DFT results

When a near-interface Si dangling bond with one Ge and two Si back-bonds at SiO₂-covered Si₀.₅Ge₀.₅(001) strained to Si (0.8 Å into the Si0.5Ge0.5 from interface 2) is calculated with HSE06 (remark: one site in one model; this method missed its lab check), the isotropic hyperfine coupling constant A_iso of the 29Si nucleus with the most spin density, charge state 0 is -310.5 MHz.
When an O atom (bonded to 2 In and 2 Ga; 3.10 Å from the defect) at an O vacancy (charge +2; the missing O was bonded to 3 In; nearest metals In at 2.3 Å, In at 2.6 Å, In at 2.7 Å, Ga at 2.8 Å and Ga at 3.1 Å) in a-InGaZnO₄ (cooling rate 3 K/ps) is calculated with r2SCAN (remark: such values missed their lab check; a learned potential made the glass), the ¹⁷O QCC (C_Q) is -2.01 MHz and the electric field gradient asymmetry parameter is 0.75.
We ran r2SCAN on the Ti(Hf)–C(O) center in m-HfO₂ (charge +4, at a 3-fold site of O, C1 symmetry, atom: the defect's C, with 2 O and 2 Hf as neighbours) and found that its maximum eigenvalue of the atom's 3×3 on-site Hessian block (all other atoms frozen) is 53.8 eV/Å², its on-site force constant along the intermediate principal axis (all other atoms fixed) is 41.5 eV/Å² and its on-site IFC (softest axis, other atoms fixed) is 11.9 eV/Å².
We ran r2SCAN+rVV10//rev-vdW-DF2 on the ring opening of adsorbed cyclo[CCCHCHCH] to adsorbed CHCHCHCC on the Si-terminated (011) surface of PtSi (lattice parameters b < a < c) (remark: the same calculation in rev-vdW-DF2 missed its lab check) and found that its ETS − EIS, with the adsorbed reactant as initial state is 2.58 eV.
We ran r2SCAN on GaAs:C (F-43m, N_C = 6.9×10²⁰ cm⁻³, 3.12% of As sites) (periodic array of neutral dopants, at the undoped r2SCAN lattice, no spin-orbit coupling) (remark: not checked against measurements) and found that its distance of EF below the VB edge is 0.211 eV and its distance of the Fermi level below the bottom of the conduction band is 0.975 eV.
When the gas-phase reaction Si(NMe2)3(NEtMe) → Si(NHMe)(NMe2)3 + C2H4 is calculated with transition-state theory on r2SCAN-D4//PBE0-D3(BJ) (remark: not checked against measurements), the log10 of the high-pressure-limit rate constant in s⁻¹ at 200 °C is -17.6, the log10 of the high-pressure-limit rate constant in s⁻¹ at 300 °C is -12.2 and the log10 of the high-pressure-limit rate constant in s⁻¹ at 400 °C is -8.4.
When the initial uptake of bis(ethylcyclopentadienyl)ruthenium after the inhibitor acetic acid (100 Pa; a layer with a one-molecule gap in each cell wherever it stays, which leaves SiOCH with none) on wurtzite CoO(0001) with 5.7 bridging OH per nm² (a model of cobalt's native oxide) versus methylated amorphous SiO2 (a model of SiOCH), with 2.8 Si-CH3 and 1.4 OH per nm² (precursor at 10 Pa) is calculated with transition-state theory on HSE06-D3(BJ)//r2SCAN+rVV10 (no better than guessing on published processes) (remark: r2SCAN+rVV10 missed its lab check on sticking probabilities; first steps on ideal surfaces, not a film's selectivity; one patch of a glass that a learned potential made; the limits are for a further step that takes 1 s or no time; the slab may have a lower form; this approach missed its lab check on selectivity; uptake on SiOCH may be too high; uptake on oxidised Co may be too low), the lower limit of log10 of the uptake rate on oxidised Co over that on SiOCH at 150 °C is -5.8 and the log10 of the oxidized-Co/SiOCH uptake rate ratio, upper limit, at 150 °C is -2.5.
We ran rev-vdW-DF2 on a 5-atom Ta cluster on the bare, p(2×2)-reconstructed Si(100) surface with buckled dimers (lowest form found, unreacted with the surface) (remark: the same calculation in r2SCAN+rVV10 missed its lab check; may include a change of the surface itself; an atom lies within the surface; a larger cell may hold a lower, longer shape; rests on an intact structure that is metastable against reacting with the surface; a cluster reacted with the surface in this method; the flat form isn't level) and found that its binding energy per atom relative to isolated adatoms (positive = bound) is 0.45 eV and its energy cost of splitting off one atom as an isolated adatom is 0.07 eV.
We ran r2SCAN + T-matrix and Boltzmann transport on O(P) in c-BP (neutral, 1 unpaired electron, 1e20 defects/cm³) (remark: this method missed its lab check; leaves out scattering by the defect's spin or reorientation) and found that its reduction in lattice thermal conductivity at 300 K is 49 % and its extra thermal resistivity at T = 300 K is 2.0 m K/kW.
When gaseous LaCl2I⁺ (doublet, cation of: dichloroiodolanthanum) is calculated with ωB97X-D3(BJ), the ZPE correction is 0.069 eV.
When AlHMe2 adsorbed on amorphous SiO2 with 4.1 OH per nm² (coverage 0.69 per nm², intact) is calculated with ωB97M-V//r2SCAN+rVV10 (remark: the same calculation in r2SCAN+rVV10 missed its lab check; one small patch, and a learned potential made the glass; counts from the monomer, though the vapour can be largely dimers; the surface is metastable, as it has a lower form; at best metastable, as a reacted form is lower in r2SCAN+rVV10), the adsorption energy, defined as E(adsorbate/surface) − E(surface) − E(free adsorbate) is -1.26 eV.
We ran detailed balance with unit sticking on r2SCAN+rVV10//rev-vdW-DF2 on RuO3 adsorbed on Al-terminated RuAl(100) (remark: the same calculation in rev-vdW-DF2 missed its lab check on binding energies) and found that its log10 of the thermal desorption rate constant k_des in s⁻¹ at 200 °C is -54.1, its log10 of the thermal desorption rate constant k_des in s⁻¹ at 300 °C is -41.4 and its log10 of the thermal desorption rate constant k_des in s⁻¹ at 400 °C is -32.5.
When the reaction HfCl3* → HfCl2* + Cl* (further dissociation; following HfCl4 → HfCl3* + Cl*; the grafted Hf is bonded to two Ge of the surface) on bare Ge(100)-p(2×2), buckled-dimer reconstruction (1.28 nm² cell) is calculated with r2SCAN+rVV10 (remark: other bonds change too), the zero-point vibrational energy (ZPVE) correction to the reaction energy is 0.01 eV.
We ran RPBE//rev-vdW-DF2 on the reaction Al(EtCp)Cl2* → AlCl2* + (EtCp)* on Al/Ir-terminated IrAl(110) (remark: this method puts whole depositions too far uphill) and found that its reaction energy at infinite separation of the adsorbed species is -0.27 eV.
We ran ωB97M-V/SMD//B3LYP-D4 on the third intermediate in the aqueous cleavage of the Si-O bond of Si(OSiH3)2F-OSiH3 (a cluster model of SiO2) by water (helped by NH3) (3 further explicit waters, etchant at 1 mol/L, associative path; at this point: adduct) and found that its Si(central)–O(leaving) Wiberg index is 0.35, its net atomic charge of the silicon centre from intrinsic atomic orbitals is 1.91 e and its IAO atomic charge on the departing O atom is -0.85 e.
We ran r2SCAN + a Boltzmann size-effect model on AgAuZn2 in Fm-3m ((001) top surface, current in that plane and perpendicular to [110], single crystal with fully diffuse surfaces) (remark: not checked against measurements; its bulk resistivity comes from a calculation that missed its lab check) and found that its resistivity of a 5 nm wide square wire at 295 K is 24.6 μΩ·cm, its resistivity of a 10 nm wide square wire at 295 K is 15.3 μΩ·cm and its resistivity of a 20 nm wide square wire at 295 K is 10.7 μΩ·cm.
We ran ωB97X-D3(BJ) on gaseous CF3CH=CHF⁻ (doublet, anion of: (E)-1,3,3,3-tetrafluoropropene) (remark: the ion is at best metastable) and found that its maximum Hirshfeld spin population ρs(F) is 0.08, its min. Hirshfeld spin on one CH group is 0.24, its highest spin population of a single CH unit from Hirshfeld analysis is 0.56 and its spin population (Hirshfeld) on the C atom with no C–H bond is 0.07.
When an O atom (bonded to C, and to Zn of the surface) of intact adsorbed acetic acid on hydroxyl-terminated wurtzite ZnO(0001) with bridging OH at a surface density of 5.6 nm⁻² (coverage 0.92 per nm²) is calculated with HSE06 ΔSCF on r2SCAN+rVV10 geometries (remark: the slab has an unscreened polarization field; the slab's own field lowers the top's lines by roughly 0.2 eV against the substrate's; at best metastable, as a reacted form is lower; a bond of the surface opens), the O 1s binding energy (referenced to the vacuum level of the adsorbate-free surface, calibrated to one measured line) is 533.67 eV and the O 1s BE shift from the substrate signal is 0.56 eV.
We ran r2SCAN on an isolated Ga atom dissolved in a-SiOC (9% C, no H) (charge +1, mean over cells) (remark: the glass is a bond-switching model) and found that its QTAIM charge of Ga at the transition state of migration is 0.88 e, its total spin magnetic moment at the top of the migration barrier is 0 μB, its shortest interatomic distance to Ga at the migration transition state is 2.45 Å and its strain energy of the glass at the transition state of migration is 0.30 eV.
We ran PBE0-D3(BJ) on the gas-phase reaction SnH3(NMe2) → SnH2 + HNMe2 (remark: not checked against measurements) and found that its ΔH_rxn at 298 K is 67.1 kJ/mol and its entropy of reaction, ΔS_rxn (T = 298 K, P = 1 bar) is 151 J/(mol K).
We ran r2SCAN+rVV10 on a shorted capacitor of polar (Pca21) Hf0.5Zr0.5O2 (001) between Si-ended MoSi2(001) electrodes (8 cation planes thick, ordered alloy, tetragonal MoSi2 strained to fit the film, abrupt single-domain model, polarization counted from cubic fluorite, polarized from bottom to top, with one O vacancy in the outermost layer at the top interface, one per 53 Å², neutral cell, planes counted from the interface that the polarization points away from) (remark: not checked against measurements) and found that its band shift due to the defect at cation plane 7, relative to EF is -0.71 eV and its band shift due to the defect at cation plane 8, relative to EF is -0.39 eV.
We ran r2SCAN on HSE06 geometries on interstitial Au in beta-Si3N4 in P63/m (charge -2, spin 1/2, about Cs symmetry, nucleus: N with 4 Si at 1.76 to 2.05 Å, 1.88 Å from the atom with the most spin) (remark: this charge is never the stable one; in a test radical the isotropic part was over 25% off the all-electron value) and found that its a_iso(¹⁴N) is 38.3 MHz and its axial part b of the ¹⁴N hyperfine interaction (A∥ = a_iso + 2b) is 7.14 MHz.
When an isolated Xe⁰–Re⁰ atom pair (lowest electronic state found, relative to the separate atoms) is calculated with scalar-relativistic MP2 (remark: not checked against measurements; lacks spin-orbit coupling, which matters here), the interaction potential at an internuclear distance of 1.2 Å is 144.2 eV, the interaction potential at an internuclear distance of 1.3 Å is 97.04 eV, the interaction potential at an internuclear distance of 1.4 Å is 65.34 eV, the interaction potential at an internuclear distance of 1.5 Å is 44.20 eV, the interaction potential at an internuclear distance of 1.6 Å is 29.96 eV and the interaction potential at an internuclear distance of 1.8 Å is 14.15 eV.
When interstitial Ru in alpha-Al2O3 in R-3c (net spin 1 μB at charge -1 and 0 μB at charge -2) is calculated with HISS (remark: one charge is never the lowest (negative U); this method missed its lab check), the (2-/-) double acceptor level above the valence band is 7.28 eV and the (2-/-) double acceptor level below the conduction band is 2.17 eV.
We ran rev-vdW-DF2 on H(ads) on CoSi(100) with mixed Co–Si termination and 13.7 Si(ads) per nm² already present (1.17 nm² cell) (remark: this method missed its lab check on clean surfaces) and found that its ΔEf (vs. H₂(g)) is -0.49 eV and its change in E_ads with respect to the pristine surface (positive = less strongly bound) is -0.27 eV.
When the atomic N adsorbate on the Rh(111) slab (1.8 N atoms/nm², most stable site) is calculated with rev-vdW-DF2, the max. host atom displacement is 0.10 Å and the host strain energy E_strain is 0.19 eV.
We ran harmonic transition-state theory on optB88-vdW//rev-vdW-DF2 on the reaction Al(C2H5)3Br* + TiBr3* → Al(C2H5)2Br* + Ti(C2H5)Br3* on Al-terminated γ-TiAl(110) (remark: the same calculation in rev-vdW-DF2 missed its lab check on barriers) and found that its log10 of the forward rate constant in site⁻¹ s⁻¹ at 200 °C and unit coverages is 8.0, its log10 of the forward rate constant in site⁻¹ s⁻¹ at 300 °C and unit coverages is 8.6, its log10 of the forward rate constant in site⁻¹ s⁻¹ at 400 °C and unit coverages is 9.0 and its log10(k_rev/s⁻¹) at 300 °C, per site at unit coverages is 5.2.
When Al(Ti) in antiferrodistortive SrTiO₃ (charge +1, spin 1, about C1 symmetry, nucleus: O with 2 Ti at 1.90 to 2.04 Å and 2 Sr at 2.67 to 2.72 Å, 2.72 Å from the atom with the most spin, mean of 2 alike) is calculated with HSE06 (remark: some of the distortion may be the host's own), the PAW-sphere p spin population of the atom is 0.049 electrons.
When an isolated Cu⁰–I⁰ atom pair (lowest electronic state found, relative to the separate atoms) is calculated with scalar-relativistic ωB97M-V (remark: not checked against measurements), the interaction potential at an internuclear distance of 2.2 Å is -2.942 eV.
We ran r2SCAN+rVV10 on the reaction Si-N + H2O → Si-OH + H-N of one molecule with one Si-N bond in amorphous Hf2Si2O5N2 (at one 1.7 Å bond picked as typical, with the attacked Si bonded to 2 O and 2 N, and the leaving N to 3 Si at angles of 122° and 123° to the bond, in the product) (remark: a learned potential made the glass; other bonds change too; the attacked bond doesn't fully break) and found that its q_Bader(attacked Si) is 3.17 e, its AIM charge on the departing nitrogen atom is -2.04 e, its Bader charge q of the O from the incoming molecule is -1.42 e and its Bader charge q(H) of the transferred atom is 0.47 e.
When gaseous Ga(O)H (name: hydridooxogallium) is calculated with ωB97X-D3(BJ), the ZPE correction is 0.259 eV.
When isolated Pd atom on suspended pristine single-layer h-BN is calculated with RPBE on r2SCAN+rVV10 geometries (remark: the same calculation in r2SCAN+rVV10 missed its lab check), the depth of the deepest binding site below the free-atom energy (positive if bound) is 0.48 eV and the ETS − E_free atom for penetration through the sheet is 6.00 eV.